DFT results

At the r2SCAN meta-GGA level, an extra tungsten atom in organosilicate glass (SiCOH) in which every Si bears one methyl group (charge +1, Fermi level at the gap centre, ⟨lowest-energy site⟩ averaged over the simulation cells) (remark: not checked against measurements; the glass is a bond-switching model) shows a solution energy (against bulk W) of 5.55 eV and a solution energy (against a free W atom) of -2.38 eV.
According to RPBE on r2SCAN geometries, substitutional Os on the Si site (Os_{Si}) in Ti5Si3 (#193) (remark: not checked against measurements) has a solution energy (against bulk Os and bulk Si) of 1.72 eV.
According to RPBE on r2SCAN geometries, Pt on Si's site in NbSi2 (P6222) (remark: not checked against measurements) has a solution energy (against bulk Pt and bulk Si) of 0.75 eV.
At the RPBE on r2SCAN geometries level, substitutional Ir on the Pd site (Ir_{Pd}) in Pd2Si (#189) (most stable of the symmetry-inequivalent sites, chemical-potential limits from the pure elements or the onset of spontaneous vacancies, other compounds neglected) (remark: not checked against measurements) shows a solution energy (Pd-rich, Ir from bulk Ir) of 0.24 eV and a solution energy (Si-rich, Ir from bulk Ir) of -0.76 eV.
According to r2SCAN meta-GGA, substitutional Ti on the Au site (Ti_{Au}) in AuAl2 (#225) (Δμi ≤ 0 and vacancy E_f ≥ 0 as the only bounds on the rich limits, no limits from other compounds) (remark: not checked against measurements) has a solution energy (Au-rich, Ti from bulk Ti) of 3.66 eV and a solution energy (Al-rich, Ti from bulk Ti) of 2.20 eV.
At the r2SCAN meta-GGA level, Sb on Al's site in NbAl3 (I4/mmm) (the lowest of the inequivalent sites, rich limits set by the pure elements or spontaneous vacancies, ignoring other compounds) (remark: not checked against measurements) shows a solution energy (Nb-rich, Sb from bulk Sb) of 0.62 eV and a solution energy (Al-rich, Sb from bulk Sb) of 1.26 eV.
At the optB86b-vdW on r2SCAN geometries level, substitutional Ge on the C site (Ge_{C}) in ZrC (#225) (Δμi ≤ 0 and vacancy E_f ≥ 0 as the only bounds on the rich limits, no limits from other compounds) (remark: not checked against measurements) shows a solution energy (Zr-rich, Ge from bulk Ge) of 1.48 eV and a solution energy (C-rich, Ge from bulk Ge) of 2.66 eV.
At the HSE06 on r2SCAN geometries level, interstitial Sn in amorphous Si2N2O (charge +1, Fermi level at the gap centre, ⟨lowest-energy site⟩ averaged over the simulation cells) (remark: not checked against measurements; a learned potential made the glass; the guest binds to a flaw of the glass in some cells) shows a solution energy (against a free Sn atom) of -0.42 eV.
At the r2SCAN meta-GGA level, interstitial Mo in amorphous GeSe (charge +6, Fermi level at the gap centre, ⟨lowest-energy site⟩ averaged over the simulation cells) (remark: not checked against measurements; a learned potential made the glass; an electronic state is unsure) shows a solution energy (against bulk Mo) of 3.63 eV and a solution energy (against a free Mo atom) of -1.98 eV.
According to r2SCAN meta-GGA, interstitial Co in amorphous As2Se3 (charge -1, Fermi level at the gap centre, ⟨lowest-energy site⟩ averaged over the simulation cells) (remark: not checked against measurements; a learned potential made the glass; the guest binds to a flaw of the glass in some cells) has a solution energy (against bulk Co) of -0.19 eV and a solution energy (against a free Co atom) of -4.81 eV.
According to r2SCAN meta-GGA, a P interstitial defect (P_{i}) in NiSi (#62) (preferred site: substitutional P_Si with a Si_Ni antisite and an off-lattice Ni, nearest neighbours of P: 5 Ni, 2 Si, P supplied by PH3, H2 as by-product) (remark: not checked against measurements; the lowest interstitial has a host atom off its site, which may take a high barrier to reach; in the undisturbed crystal it would dissolve less, bind to vacancies much more strongly and perhaps move faster) has a solution energy (without zero-point energy) of 2.77 eV and a solution energy (with zero-point energy) of 2.59 eV.
According to r2SCAN+rVV10 on r2SCAN geometries, an extra La atom in amorphous La2Si2O7 (charge +3, Fermi level at mid-gap, mean over cells' lowest sites) (remark: not checked against measurements; a learned potential made the glass) has a solution energy (against bulk La) of -5.20 eV and a solution energy (against a free La atom) of -9.42 eV.